DFT results

## HfTi3Si4 in Pm, -3% uniaxial strain along [100]
DFT-PBEsol results
maximum distance from Hf to its first-shell neighbors: 2.801 angstrom
mean transverse strain ε_trans: 0.747 %

## ordered Hf₁.₅Zr₁.₅N₂O₃ in Cm, #8, ε_[010] = +1%, uniaxial
DFT-r2SCAN results
maximum distance from Hf to its first-shell neighbors: 2.289 angstrom
mean transverse strain ε_trans: -0.313 %

## barium hafnium titanium oxide (Ba₃HfTi₂O₉) in Pmm2, #25
DFT-r2SCAN results
maximum distance from Hf to its first-shell neighbors: 2.108 angstrom

## iridium hafnium niobium oxide (IrHf₂NbO₈) in Cmm2, #35, ε_[100] = +2.4%, uniaxial
DFT (LDA) results
maximum distance from Hf to its first-shell neighbors: 2.174 angstrom
mean transverse strain ε_trans: -0.353 %

## HfSiC2 in Cm, -1% biaxial strain in the (001) plane
DFT (LDA) results
maximum distance from Hf to its first-shell neighbors: 2.394 angstrom
lattice strain perpendicular to the (001) planes: 0.654 %

## Hf₄CN₂ in Cmme, #67, P = 10 GPa
DFT-r2SCAN results
maximum distance from Hf to its first-shell neighbors: 2.255 angstrom
dilatation ΔV/V: -3.885 %

## ordered Hf₀.₅Zr₀.₅Si in Pmc2₁, #26, under biaxial strain of +1.6% in the (010) plane
DFT-PBE results
maximum distance from Hf to its first-shell neighbors: 2.929 angstrom
lattice strain perpendicular to the (010) planes: -0.823 %

## hafnium platinum silicide (HfPtSi) in Pnma, #62, under biaxial strain of -1% in the (001) plane
DFT-PBEsol results
maximum distance from Hf to its first-shell neighbors: 3.417 angstrom
lattice strain perpendicular to the (001) planes: 0.782 %

## baddeleyite-type hafnium(IV) oxide, under biaxial strain of +2% in the (001) plane
DFT-PBE results
maximum distance from Hf to its first-shell neighbors: 2.298 angstrom
lattice strain perpendicular to the (001) planes: -1.653 %

## ordered Hf₀.₂₅Zr₀.₇₅O₂ in Amm2, #38, under biaxial strain of -1.5% in the (001) plane
DFT-PBE results
maximum distance from Hf to its first-shell neighbors: 2.052 angstrom
lattice strain perpendicular to the (001) planes: 0.701 %

## ordered Hf₀.₅Zr₀.₅O₂ in Pc, #7, P = 3 GPa
DFT-PBE results
maximum distance from Hf to its first-shell neighbors: 2.248 angstrom
dilatation ΔV/V: -1.595 %

## calcium hafnium oxide (CaHf₂O₅) in Cmcm, #63, under biaxial strain of -0.75% in the (001) plane
DFT-r2SCAN results
maximum distance from Hf to its first-shell neighbors: 2.287 angstrom
lattice strain perpendicular to the (001) planes: 0.640 %

## HfWO4 in Pc, -0.8% biaxial strain in the (010) plane
DFT-PBE results
maximum distance from Hf to its first-shell neighbors: 2.180 angstrom
lattice strain perpendicular to the (010) planes: 0.753 %

## HfPdSe4 in P2/m, +2% biaxial strain in the (100) plane
rev-vdW-DF2 results
maximum distance from Hf to its first-shell neighbors: 2.690 angstrom
lattice strain perpendicular to the (100) planes: -2.266 %

## HfSSe in C2/m, #12, P = 4.5 GPa
PBE+D3(BJ) results
maximum distance from Hf to its first-shell neighbors: 2.632 angstrom
dilatation ΔV/V: -9.124 %

## Hf4CN3 in Pmmm, +2.4% uniaxial strain along [001]
DFT-PBE results
maximum distance from Hf to its first-shell neighbors: 2.330 angstrom
mean transverse strain ε_trans: -0.570 %

## ordered Hf₀.₂₅Zr₀.₂₅Ti₀.₅N in Pmmm, #47
DFT-PBEsol results
maximum distance from Hf to its first-shell neighbors: 2.192 angstrom

## hafnium molybdenum phosphide (HfMoP₂) in Imm2, #44, ε_[100] = -2.4%, uniaxial
DFT-PBE results
maximum distance from Hf to its first-shell neighbors: 2.622 angstrom
mean transverse strain ε_trans: 0.790 %

## SnHfSe₃Te in Cm, #8, under biaxial strain of +3% in the (100) plane
PBE+D3(BJ) results
maximum distance from Hf to its first-shell neighbors: 2.969 angstrom
lattice strain perpendicular to the (100) planes: -3.601 %

## ordered Hf₀.₂₅Zr₀.₅Ti₀.₂₅N in C2/m, #12, ε_[001] = +1%, uniaxial
DFT-r2SCAN results
maximum distance from Hf to its first-shell neighbors: 2.220 angstrom
mean transverse strain ε_trans: -0.264 %

## hafnium(IV) silicate in Cmmm, #65
DFT-PBE results
maximum distance from Hf to its first-shell neighbors: 2.116 angstrom

## ordered Hf₃Ta₀.₅Nb₀.₅C₄ in C2/m, #12, under biaxial strain of -4.5% in the (001) plane
DFT-r2SCAN results
maximum distance from Hf to its first-shell neighbors: 2.294 angstrom
lattice strain perpendicular to the (001) planes: 2.484 %

## HfVO4 in Pc, +1.5% biaxial strain in the (010) plane
DFT-PBEsol results
maximum distance from Hf to its first-shell neighbors: 2.292 angstrom
lattice strain perpendicular to the (010) planes: -1.669 %

## ordered Hf₀.₇₅Zr₀.₂₅ in Pmm2, #25, under biaxial strain of -1.2% in the (010) plane
DFT-PBEsol results
maximum distance from Hf to its first-shell neighbors: 3.139 angstrom
lattice strain perpendicular to the (010) planes: 0.917 %

## hafnium nickel silicide (Hf₃NiSi₄) in Pm, #6, under biaxial strain of +2.25% in the (010) plane
DFT-PBEsol results
maximum distance from Hf to its first-shell neighbors: 2.975 angstrom
lattice strain perpendicular to the (010) planes: -2.136 %

## LiHfZr2 in Pmm2, at 4.5 GPa
DFT-PBEsol results
maximum distance from Hf to its first-shell neighbors: 3.139 angstrom
dilatation ΔV/V: -5.526 %

## Hf-Ti compound HfTi₂ in C2/m, #12, ε_[001] = +1.2%, uniaxial
DFT-PBE results
maximum distance from Hf to its first-shell neighbors: 3.133 angstrom
mean transverse strain ε_trans: -0.377 %

## Hf2WMoN4 in C2/m, at 1.5 GPa
DFT-r2SCAN results
maximum distance from Hf to its first-shell neighbors: 2.258 angstrom
dilatation ΔV/V: -0.481 %

## HfTiO4 in Pmn21, -3% uniaxial strain along [010]
DFT-PBEsol results
maximum distance from Hf to its first-shell neighbors: 2.090 angstrom
mean transverse strain ε_trans: 0.634 %

## Mg3Hf2O7 in Cmc21, +3% biaxial strain in the (001) plane
DFT-r2SCAN results
maximum distance from Hf to its first-shell neighbors: 2.143 angstrom
lattice strain perpendicular to the (001) planes: -1.854 %

## Hf2TiVN4 in Cmmm
DFT-PBEsol results
maximum distance from Hf to its first-shell neighbors: 2.178 angstrom

## Hf2ZrTiO8 in C2/m, -2.25% biaxial strain in the (001) plane
DFT-PBE results
maximum distance from Hf to its first-shell neighbors: 2.101 angstrom
lattice strain perpendicular to the (001) planes: 2.704 %